First-principles data

CIN (space group Pmmn) by r²SCAN+D3(BJ) → m_e* 1.14 m_0